Computed values

the reactant complex of the gas-phase abstraction Ir(Me-amd)(CO)2 + OH → Ir(CH3NC(CH2)NCH3)(CO)2 + H2O, doublet; Me-amd: N,N'-dimethylacetamidinate by ωB97X-D3(BJ) -> C-H distance (bond that the reaction breaks) 1.10 Å, C-H Mayer bond order (bond that the reaction breaks) 0.94, O-H distance (bond that the reaction forms) 3.35 Å, O-H Mayer bond order (bond that the reaction forms) 0.00
amorphous In-Ga-Zn oxide (In:Ga:Zn = 2:1:2), O atom (neighbours Ga at 1.92 Å (which has 5 O), Zn at 2.03 Å (4 O), In at 2.19 Å (4 O), In at 2.27 Å (6 O); 2.66 Å from the defect) at an O vacancy holding two H (charge 0; as two H on metals; the missing O was bonded to 1 In, 1 Ga and 1 Zn; nearest metals Ga at 1.7 Å, Zn at 2.1 Å, In at 2.2 Å, Zn at 3.4 Å and Ga at 3.5 Å) by HSE06 ΔSCF on r2SCAN geometries (remark: not checked against measurements; a learned potential made the glass) -> core-level O 1s binding-energy shift (relative to its element's mean in the defect-free film) 0.30 eV
gas-phase reaction between In(CH3)3 and atomic O yielding In(CH2)(CH3)2 and OH by abstraction by r2SCAN-D4//ωB97X-D3(BJ) -> reaction enthalpy at 298 K -33.3 kJ/mol
5-layer stack of InSe in AbbA BccB CaaC BccB AbbA stacking, sites lettered from the bottom, anions in capitals by r2SCAN+rVV10 (remark: not checked against measurements) -> valence band maximum relative to the vacuum above (at 0.11 of the way from Γ to K) -5.676 eV, share of the valence band maximum on layer 1 from the bottom 10 %, share of the valence band maximum on layer 2 from the bottom 25 %, share of the valence band maximum on layer 3 from the bottom 32 %, share of the valence band maximum on layer 4 from the bottom 25 %, share of the valence band maximum on layer 5 from the bottom 10 %
uncovered (110) face of molybdenum, C atom (bonded to H, 2 C and Mo; one of 4 alike) of intact adsorbed Mo(C6H6)2, coverage 0.89 per nm² by r2SCAN ΔSCF on r2SCAN+rVV10 geometries (remark: not checked against measurements; partly dissociated, with a bond stretched by over 18%) -> core-level C 1s binding-energy shift (relative to C bonded to H, 2 C and Mo in gaseous Mo(C6H6)2, after adding the adsorbate-free surface's work function) -1.33 eV, initial-state part of the C 1s shift (relative to C bonded to H, 2 C and Mo in gaseous Mo(C6H6)2, after adding the adsorbate-free surface's work function) 1.02 eV, final-state (screening) part of the C 1s shift (relative to C bonded to H, 2 C and Mo in gaseous Mo(C6H6)2, after adding the adsorbate-free surface's work function) -2.35 eV
a Ga vacancy near the interface of pseudomorphic Al0.25Ga0.75N on GaN(0001), 3.5 Å into the Al0.25Ga0.75N from interface 2, the N face, (000-1), of GaN against Al0.25Ga0.75N, at a site bonded to 4 N by DFT-HSE06 (remark: one site in one model; this method missed its lab check) -> isotropic N-14 hyperfine coupling of the atom with the most spin (charge state -2) 35.4 MHz
Cl/Rh(100) with 13.9 Cl atoms nm⁻² adsorbed on the originally clean surface, 1.15 nm² cell by r2SCAN+rVV10 (remark: a rebuilt layer, which a real surface needn't reach; its electronic state is in doubt; r2SCAN+rVV10's magnetism here may be an artefact) -> mean Bader charge before the modification (lifted surface Rh bonded to 6 Cl of the added atoms) -0.04 e, mean Bader charge after the modification (lifted surface Rh bonded to 6 Cl of the added atoms) 0.97 e
the intermediate in the aqueous cleavage of the Si-O bond of SiH(CH3)2-OSiH3 (a cluster model of a silylated oxide or low-k film) by F⁻, 3 further explicit waters, etchant at 1 mol/L, associative path; at this point: adduct by ωB97M-V/SMD//B3LYP-D4 -> Si-O Wiberg bond order (bond to the leaving group) 0.47, intrinsic atomic orbital charge on the central Si 1.39 e, intrinsic atomic orbital charge on the leaving O -1.02 e, Si-F Wiberg bond order (new bond) 0.35
clean (001) facet of m-WO3, band of the W-O stretch of O bonded to Mo and W (mixed with the Mo-O stretch of O bonded to Mo and W; Mo-Cl stretch of Cl bonded to Mo; one mode per cell) at the reacting site after the step MoO2Cl2 → MoO2Cl* + Cl*, 1.1 nm² cell by DFT-PBEsol (remark: not checked against measurements; the product may have lower forms; less sure, as it couples to atoms that were held) -> infrared intensity (per cell, field normal to the surface) 26 km/mol
P-for-Si substitution at the coincidence interface of TiN(001) on tetragonal MoSi2(110), one solute atom per 1.06 nm², matched at 6:12 surface cells, rotated by 1.7°, TiN strained by 2.7% and -3.8% by DFT-PBEsol (remark: the same calculation in r2SCAN missed its lab check; an idealized interface, with no sites tried inside the TiN) -> Rice-Wang change in the work of separation per solute atom (negative if embrittling) (solute on the TiN fracture surface) 2.04 eV
NbB2 [P6/mmm], interstitial Cl, another low site, Cl next to 2 B, 1.11 Å from the nearest ideal B site by PBEsol on rescaled r2SCAN geometries (remark: not checked against measurements; the real crystal is probably full of vacancies, unlike this ideal one; the small cell strains the interstitial, raising its energy) -> relative energy (above r2SCAN's most stable site, which has Cl next to 1 B; without zero-point energy) 0.37 eV
ZrB2 [P6/mmm], cleavage on the (11-20) plane, AlB2-type structure, cut between atomic planes 1.58 Å apart, with Zr and B outermost on both sides by DFT-r2SCAN -> rigid separation energy (at a rigid opening of 0.15 Å) 0.239 J/m², rigid separation energy (at a rigid opening of 0.3 Å) 0.820 J/m², rigid separation energy (at a rigid opening of 0.45 Å) 1.581 J/m², rigid separation energy (at a rigid opening of 0.6 Å) 2.415 J/m², rigid separation energy (at a rigid opening of 0.8 Å) 3.519 J/m², rigid separation energy (at a rigid opening of 1.05 Å) 4.754 J/m²
bare 4H-SiC(11-20), recoil ejection of Si from the surface, kick along the outward normal to the Si atom, which has 3 Si-C bonds to the surface and lies 0.23 Å below the highest atom, 1.07 nm² cell at 0 K by DFT-r2SCAN (remark: not checked against measurements) -> frozen-atom removal energy (to take neutral Si far away with every atom frozen) 10.95 eV
the second intermediate in the aqueous cleavage of the Sc-O bond of ScF2(H2O)-OSc(OH)2(H2O) (a cluster model of Sc2O3) by H2O2 (keeping its O-O bond), 3 further explicit waters, etchant at 1 mol/L, a path on which the metal first binds the new group; at this point: with the bond whole and a new group other than water on the metal by B3LYP-D4/C-PCM -> Sc-O distance (bond to the leaving group) 2.093 Å
TiO2 rutile with mixed substitutional and interstitial Zn doping (1 Ti-site Zn and 1 Zn_i per 8 f.u.), lowest arrangement found, stress-free, space group Cm, the ideal rutile cell's axes a ≤ b, single domain at 0 K and fixed strain by DFT (LDA) (remark: the same calculation in r2SCAN+rVV10 missed its lab check; functionals give different forms of the rutile cell; functionals disagree over twofold along one direction; functionals disagree on whether it's polar; the relaxation didn't fully converge; undoped rutile TiO2 comes out much too soft) -> lowest principal static permittivity 81.8, middle principal static permittivity 108, highest principal static permittivity 125
Si2H6* → SiH3SiH2* + H* step on Ni/Si-terminated NiSi(111) carrying 1.9 preadsorbed N,N'-dimethylacetamidinate (Me-amd) ligands per nm², 1.54 nm² cell, Me-amd: N,N'-dimethylacetamidinate by harmonic transition-state theory on optB88-vdW//rev-vdW-DF2 (remark: the same calculation in rev-vdW-DF2 missed its lab check on clean surfaces' barriers; the layer rearranges into a higher form than its reference, and a lower one may exist; the search may have missed a lower arrangement of the layer; getting through the layer probably has a higher barrier) -> log10 of the backward rate constant in s⁻¹ (300 °C, per site at unit coverages) -0.3, log10 of the reaction probability per collision from the gas (300 °C, if the layer doesn't block it) -2.3
N on O's site near the interface of amorphous HfO2 on amorphous InGaZn4O7, 0.2 Å into the amorphous InGaZn4O7 from interface 2, at a site bonded to 2 Hf + 1 Zn by TASK (remark: one site in one model; the glass itself may hold the carrier; the same calculation in HSE06 missed its lab check) -> transition level above valence band of amorphous InGaZn4O7 (+1/0) 1.42 eV, transition level above valence band of amorphous InGaZn4O7 (0/-1) 1.76 eV
a-Ga-Zn-O (cation ratio Ga:Zn = 1:5), Zn atom (bonded to 4 O; 3.90 Å from the defect) at interstitial H (charge -1; as H on metal; nearest metals Zn at 1.6 Å, Zn at 1.7 Å, Zn at 2.4 Å, Zn at 2.4 Å and Zn at 3.0 Å) by LAK on r2SCAN geometries (remark: such values missed their lab check; a learned potential made the glass; usually not the lowest form at this charge) -> quadrupole coupling C_Q of ⁶⁷Zn -19.0 MHz
monoclinic HfO2(-111) with a hydroxylated surface of 2.3 μ1-OH and 2.3 bridging OH per nm², in which 3.1 OH per nm² were replaced by Cl, recoil ejection of HfCl2 from the surface, kick along the outward normal to the group HfCl2 as a whole with ligands that it shared with its neighbours, which has 5 Hf-O and 3 Cl-Hf bonds to the surface and whose Hf lies 1.83 Å below the highest atom, 1.31 nm² cell at 0 K, one trajectory after a recoil of 18.42 eV, the departing fragment being the kicked atoms with any ligands that hung on them, less any that have broken away by r2SCAN molecular dynamics -> force pulling the departing fragment back (at 152.8 fs) 2.65 eV/Å, force pulling the departing fragment back (at 203.8 fs) 1.45 eV/Å, force pulling the departing fragment back (at 268.3 fs) 0.18 eV/Å
Ca/GaS monolayer with one upper-face S monovacancy (one Ca atom, no substrate), where it lands from above, in a periodic sheet of 63 atoms by HSE06+rVV10 on r2SCAN+rVV10 geometries -> highest filled level relative to the vacuum (on the atom's side) -4.71 eV, lowest empty level relative to the vacuum (on the atom's side) -2.92 eV
rutile SnO2 [P42/mnm], complex of indium at the tin position and indium at the tin position, charge -1, spin 1/2, about Cs symmetry, nucleus: Sn with 6 O at 2.04 to 2.07 Å, 4.89 Å from the atom with the most spin, mean of 2 alike by DFT-HSE06 -> net spin on the atom (in its Voronoi cell) 0.000 electrons
uncovered (110) face of tungsten, Cl atom (bonded to Ta, and to 2 W of the surface; one of 2 alike) of intact adsorbed TaCl5, coverage 0.88 per nm² by r2SCAN on r2SCAN+rVV10 geometries (remark: partly dissociated, with a bond stretched by over 18%; at best metastable, as a reacted form is lower) -> Bader charge of Cl (ground state) -0.64 e, Bader charge of Cl (with the core hole, counting its charge) -0.10 e, adsorbate's gain of Bader electrons with the core hole (which overstates the charge transfer) 0.59
amorphous phase of Y2O3, reaction Y-O + HBr → Y-Br + H-O of one molecule with one Y-O bond, at one 2.28 Å bond picked for a low transition state and for a low product, with the attacked Y bonded to 5 O, and the leaving O to 4 Y at angles of 92°, 92° and 132° to the bond by rev-vdW-DF2 on r2SCAN+rVV10 geometries (remark: the same calculation in r2SCAN+rVV10 missed its lab check on reaction energies; a learned potential made the glass; other bonds change too; the search is unsure in glasses with a metal; the molecule falls apart with no barrier; the attacked bond doesn't fully break; includes a lasting rearrangement of the glass) -> reaction energy (from the free gas and the empty glass, negative if favourable) -1.32 eV
Ga_Si defect near the interface of SiO2 with the polar faces of Al0.25Ga0.75N, 5.8 Å into the amorphous SiO2 from interface 2, the N face, (000-1), of Al0.25Ga0.75N against SiO2, at a site bonded to 4 O by HISS (remark: one site in one model; includes a wider rearrangement of the stack; involves a charge at which the stack's own anions bond to each other; not converged with the cell's size; the same calculation in HSE06 missed its lab check) -> transition level above valence band of Al0.25Ga0.75N (+2/+1) 0.96 eV